Calculated properties

## ZnSr2O2I2 [I4/mmm, No. 139], sheet, 3L
r2SCAN+D3(BJ) results
conduction band minimum below the vacuum level: 3.33 eV

## PtLaI, sheet
PBEsol results
conduction band minimum below the vacuum level: 3.92 eV

## (11-20) SnCdPb3S5 surface [R3m, No. 160], film thickness 8.2 Å
HSE06 results
conduction band minimum below the vacuum level: 2.98 eV

## (11-20) SnPb4S2Se3 surface [R-3m, No. 166], film thickness 6.4 Å
r2SCAN results
conduction band minimum below the vacuum level: 3.93 eV

## (11-20) AuAgCs2Te2 surface [P-6m2, No. 187], film thickness 7.1 Å
LDA results
conduction band minimum below the vacuum level: 2.48 eV

## (110) GaInNAs surface [Pmc21, No. 26], film thickness 16.4 Å
HISS+SOC results
conduction band minimum below the vacuum level: 4.45 eV

## BaMgF4 (barium magnesium tetrafluoride) [Cmcm, No. 63], (010) surface, film thickness 21.6 Å
r2SCAN+SOC results
conduction band minimum below the vacuum level: 1.05 eV

## HgZn4Te5 [I-4m2], (100) surface, 4.4 Å film
WC results
conduction band minimum below the vacuum level: 2.98 eV

## Rb2ZrBr6, (111) film, about 12 Å thick (on the ordered crystal's own axes), with Tl for the outermost Rb
HISS results
conduction band minimum below the vacuum level: 3.66 eV

## (001) InRbPo surface [Cmcm, No. 63], film thickness 8.3 Å
HSE06 results
conduction band minimum below the vacuum level: 2.74 eV

## Mg2AgInSe4 [Cm], (010) surface, 6.4 Å film
BLYP results
conduction band minimum below the vacuum level: 3.90 eV

## Sn3GeSSe7 [Cm, No. 8], sheet, 2L
r2SCAN+D3(BJ) results
remark: doubtful
conduction band minimum below the vacuum level: 5.45 eV

## InAlBSb3 [Cm], (010) surface, 4.2 Å film
PBEsol results
conduction band minimum below the vacuum level: 3.81 eV

## In5AsSb4 [I-4], (100) surface, 10.2 Å film
r2SCAN results
remark: doubtful: the cells may differ in a second way, such as a distortion that only some of them made, so their differences needn't come from the stated change
conduction band minimum below the vacuum level: 3.92 eV

## ReSTe [P-1, No. 2], sheet, 2L
HSEsol results
conduction band minimum below the vacuum level: 3.93 eV

## (001) thenardite-type cadmium orthosilicate surface, film thickness 5.9 Å
MS-B86bl results
conduction band minimum below the vacuum level: 4.88 eV

## (11-20) ZnHgBe2Te4 surface [P3m1, No. 156], film thickness 4.2 Å
HSE06 results
conduction band minimum below the vacuum level: 2.90 eV

## AsSeCl [P63mc], sheet, 1 layer
HSE06+D3(BJ) results
remark: doubtful
conduction band minimum below the vacuum level: 5.18 eV

## Bi2SSe2 [R3m, No. 160], sheet, 2L
rVV10 results
remark: doubtful
conduction band minimum below the vacuum level: 5.90 eV

## (110) Sn4CdTe5 surface [I4, No. 79], film thickness 20.9 Å
HSE06 results
conduction band minimum below the vacuum level: 4.21 eV

## (10-11) Ag2CaLi2As2 surface [R-3m, No. 166], film thickness 11.2 Å
r2SCAN results
conduction band minimum below the vacuum level: 3.23 eV

## (100) Pb5S4Se surface [I4/m, No. 87], film thickness 9.4 Å
r2SCAN results
conduction band minimum below the vacuum level: 3.33 eV

## (010) GaBiO3 surface [Pmc21, No. 26], film thickness 11.8 Å
PBEsol results
conduction band minimum below the vacuum level: 3.78 eV

## (010) HgCd2S2Te surface [Imm2, No. 44], film thickness 12.9 Å
r2SCAN results
conduction band minimum below the vacuum level: 4.38 eV

## Ba2SiO4 [P21/m], (010) surface, 5.7 Å film
r2SCAN+D4 results
conduction band minimum below the vacuum level: 0.75 eV

## NaAgIn2Te4 [I-42m], (100) surface, 16.0 Å film
r2SCAN results
conduction band minimum below the vacuum level: 4.38 eV

## (001) HfBa2O4 surface [I4/mmm, No. 139], film thickness 6.7 Å
r2SCAN results
remark: doubtful: the cell, or its vacuum, may be too small for this result
conduction band minimum below the vacuum level: 0.69 eV

## (11-20) CdTlSbBr6 surface [P312, No. 149], film thickness 3.6 Å
PBEsol results
conduction band minimum below the vacuum level: 4.23 eV

## MnAs2F12, neutral F monovacancy (VF) (site 2 of 6) in a sheet, 45-atom simulation cell
PBEsol results
remark: doubtful
conduction band minimum below the vacuum level: 7.70 eV

## (10-10) SnGe surface [P63/mmc, No. 194], d_slab = 11.2 Å, hydrogen termination
PBEsol results
conduction band minimum below the vacuum level: 4.05 eV

## (11-20) AgCaF3 surface [R3c, No. 161], film thickness 8.9 Å
HISS results
conduction band minimum below the vacuum level: 2.62 eV

## (001) Ag2BaGeS4 surface [I222, No. 23], film thickness 15.9 Å
HSE12 results
conduction band minimum below the vacuum level: 3.32 eV